Computed values

At the PBEsol+D3 level, Ag2CuAl (space group C2/c) (remark: doubtful: it includes the strain energy of another functional's geometry) shows an energy relative to the Cm order with 100% unlike pairs of 2.790 meV/atom.